Calculated properties

Q: What does r²SCAN+rVV10 on rev-vdW-DF2 geometries give for an ordered monolayer of the amine C6H7N (R-NH2 → RNH2*, R = phenyl) on pristine MgO(100) (3.79 molecules per nm², 2 per cell) (remark: not checked against measurements)?
A: The reaction energy per molecule (from the uncoated surface and the gas, negative if favourable) is -1.03 eV.

Task: estimate the PBEsol + non-self-consistent spin-orbit coupling on rescaled r²SCAN geometries result for a free-standing 1.14 nm thick (001) film of TaP in I41md (8 atomic layers, unlike faces with the top one Ta-terminated, with 9 O atoms/nm² adsorbed in an ordered layer on the top face, 300 K, current along the less conductive in-plane <100> axis) (remark: not checked against measurements).
Answer: ballistic conductance per width 4.31 G₀/nm, ballistic conductance per cross-sectional area 0.295 ×10¹⁵ S/m², ratio to the bulk's ballistic conductance per area 8.25 and ratio to the bulk's conductivity (at the same constant relaxation time) 9.40

Q: What does ωB97M-V/SMD//B3LYP-D4 give for the Si-Si bond-breaking attack of HF₂⁻(aq) on the SiF₃-Si(OH)₃ cluster model of silicon (3 further explicit waters, etchant at 1 mol/L, associative path) (remark: this method missed its lab check; the change with temperature is unreliable)?
A: The Gibbs energy barrier at 80 °C (largest rise from the reactants or any minimum reached first) is 48.2 kJ/mol and the log10 of the Eyring rate per bond in s⁻¹ (80 °C, 1 mol/L of etchant) is 5.7.

Q: What does HSE06 + one-dimensional multiphonon theory give for substitutional Co on the Al site (Co_Al) in rhombohedral lanthanum aluminum oxide in R3̄c, No. 167 (net spin 3 μB at charge -1 and 2 μB at charge -2) (remark: depends on where the coupling is taken; such values missed their lab check badly, and real capture can be far faster)?
A: The direct multiphonon capture cross-section at 300 K (electron capture at charge -1) is 2.5e-20 cm², the direct multiphonon capture cross-section at 150 K (electron capture at charge -1) is 3.4e-21 cm², the direct multiphonon capture cross-section at 450 K (electron capture at charge -1) is 6.8e-20 cm², the direct multiphonon capture coefficient at 300 K (electron capture at charge -1) is 3.8e-13 cm³/s and the activation energy of the capture cross-section near 300 K (electron capture at charge -1) is 0.07 eV.

Task: estimate the r²SCAN+rVV10 result for a shorted thin-film capacitor of wurtzite-structured Al₀.₆₇Sc₀.₃₃N(0001) with Ti-terminated TiN(111) as top and bottom electrodes (8 cation planes thick, ordered alloy with zigzag chains of the rarer cation, rock-salt TiN strained to fit the film, single domain, with 1/3 O added for each outermost cation at its top interface, polarized away from the top interface, planes counted from the interface that the polarization points away from) (remark: not checked against measurements; the electrode is strained by up to 5.6%; an interface reacted).
Answer: density of states at the Fermi level in cation plane 7 0.0078 per eV per cation and density of states at the Fermi level in cation plane 8 0.027 per eV per cation

Task: estimate the DFT (r2SCAN) result for an O atom (bonded to 3 Ga; 3.39 Å from the defect) at an O vacancy (charge 0; the missing O was bonded to 3 Ga; nearest metals Ga at 1.6 Å, Ga at 1.6 Å, Ga at 2.7 Å, Ga at 3.1 Å and Ga at 3.6 Å) in Ga₂O₃ with an amorphous structure (remark: not checked against measurements; a learned potential made the glass; with the core hole its sign may differ).
Answer: initial-state O 1s binding-energy shift (relative to its element's mean in the defect-free film) 0.63 eV and initial-state O 1s binding-energy shift (relative to the same atom without the defect) -0.41 eV

Task: estimate the PBE0-D3(BJ)//ωB97X-D3(BJ) result for the pre-reaction complex of the gas-phase protolysis Si(OCH₃)₃(OH) + H₂O → Si(OCH₃)₂(OH)₂ + CH₃OH (singlet) (remark: not checked against measurements).
Answer: enthalpy at 298 K relative to the separated reactants -32.0 kJ/mol

Task: estimate the rev-vdW-DF2 result for the reaction SiH2I2* → SiHI2* + H* on Ni/Si-terminated NiSi(111) precovered with 7.8 Ni per nm² (1.16 nm² cell) (remark: this method missed its lab check on clean surfaces' barriers; the path may rise further; only an estimate, as no saddle converged; further bonds break past the saddle; the top lies below the separated reactants or products).
Answer: energy of the transition state relative to the gas-phase reactant -3.70 eV

Task: estimate the r²SCAN on HSE06 geometries result for the F–Y complex (F_O–Y_Hf) in HfSiO₄ (hafnium orthosilicate) in I4₁/amd, No. 141 (charge -1, spin 1/2, about Cs symmetry, nucleus: F with 1 Si at 1.95 Å, 1 Hf at 2.34 Å and 1 Y at 2.34 Å, part of the defect, 1.95 Å from the atom with the most spin) (remark: this charge is never the stable one; in a test radical the isotropic part was over 25% off the all-electron value).
Answer: isotropic ¹⁹F hyperfine coupling a -6.13 MHz and axial ¹⁹F hyperfine coupling b (A∥ = a + 2b) 1.39 MHz

Task: estimate the DFT (r2SCAN) result for a Zn atom (bonded to 4 O; 3.60 Å from the defect) at an O vacancy with one H 3.7 Å away (charge -1; as H on metal; the missing O was bonded to 1 In and 2 Zn; the metals nearest to the vacant site are Zn at 1.7 Å, In at 1.8 Å, Zn at 1.8 Å, Zn at 3.0 Å and In at 3.4 Å) in a-In-Zn-O (cation ratio In:Zn = 2:1) (remark: not checked against measurements; a learned potential made the glass; it may ionize in a larger cell; metals trap two of the electrons, and in HSE06 such forms are almost never as stable as charge +1; without the cell's charged background, about 0.2 eV higher per unit of positive charge; with the core hole its sign may differ).
Answer: initial-state Zn 1s binding-energy shift (relative to its element's mean in the defect-free film) 0.30 eV and initial-state Zn 1s binding-energy shift (relative to the same atom without the defect) -0.24 eV

Q: What does DFT (r2SCAN) give for F on O's site next to Mg on Ti's site in tetragonal SrTiO3 in I4/mcm (charge -1, on the O site with 2 Ti at 1.96 Å and 4 Sr at 2.76 Å)?
A: The Bader charge of O (mean over 4 atoms 2.2 Å from the defect's centre) is -1.33 e, the Bader charge of Sr (mean over 2 atoms 2.9 Å from the defect's centre) is 1.63 e, the Bader charge of Sr (mean over 2 atoms 3.0 Å from the defect's centre) is 1.62 e, the Bader charge of O (one atom 3.0 Å from the defect's centre) is -1.33 e, the Bader charge of Ti (one atom 3.1 Å from the defect's centre) is 2.27 e and the Bader charge of O (one atom 3.4 Å from the defect's centre) is -1.31 e.

Q: What does r²SCAN with HSE06 band edges give for Bi on Al's site in YAl3N4 in Cm (an ordered alloy, on the 2a site with 4 N neighbours at a mean 1.96 Å) (remark: spin-orbit coupling matters here, and is left out; the host's gap may be too narrow)?
A: The transition level above valence band (+2/+1) is 0.84 eV, the transition level below conduction band (+2/+1) is 2.87 eV, the transition level above valence band (+1/0) is 1.49 eV and the transition level below conduction band (+1/0) is 2.22 eV.

Q: What does DFT (r2SCAN) give for PtAl₂ (platinum dialuminide) in Fm3̄m, No. 225 (fluorite-type structure, in tension along [211], other stresses relaxed) (remark: past the first instability in r2SCAN)?
A: The transverse strain (perpendicular to the load and to [01-1], at 7.5% tensile strain) is -0.1 %, the transverse strain (perpendicular to the load and to [01-1], at 8.1% tensile strain) is 0.2 %, the transverse strain (perpendicular to the load and to [01-1], at 8.8% tensile strain) is 1.0 % and the transverse strain (perpendicular to the load and to [01-1], at 10% tensile strain) is 4.6 %.

Q: What does ωB97M-V/SMD//B3LYP-D4 with 12 explicit outer waters give for aqueous [Ce(C3H5O3)(H2O)7]²⁺ (tricapped trigonal prismatic, doublet, ligand bound by 1 alcohol OH and 1 carboxyl O, protonated at coordinated alcohol O; ligand, in any protonation state: L-lactate)?
A: The total intrinsic atomic orbital charge on the outer waters is 0.52 e.

Task: estimate the hybrid DFT (HSE06) result for an O vacancy in the interfacial region of orthorhombic Hf₀.₅Zr₀.₅O₂(100) on amorphous Al₂O₃ (0.8 Å into the orthorhombic Hf0.5Zr0.5O2 from interface 1, at a site bonded to 1 Al + 1 Hf + 1 Zr) (remark: one site in one model).
Answer: net spin moment (charge state 0) 0.00 μB and shortest distance across the vacancy, Al-Hf (charge state 0) 2.91 Å

Q: What does DFT (r2SCAN) give for an O atom (bonded to 2 In and 1 Ga; 3.31 Å from the defect) at interstitial H (charge -1; as a hydroxyl; nearest metals In at 2.5 Å, In at 2.6 Å, In at 2.7 Å, Ga at 2.8 Å and Ga at 3.1 Å) in amorphous In-Ga oxide (In:Ga = 2:1) (remark: such values missed their lab check; a learned potential made the glass; metals trap two of the electrons, and in HSE06 such forms are almost never as stable as charge +1; includes a lasting rearrangement of the glass)?
A: The quadrupole coupling C_Q of ¹⁷O is 5.66 MHz and the field-gradient asymmetry η is 0.67.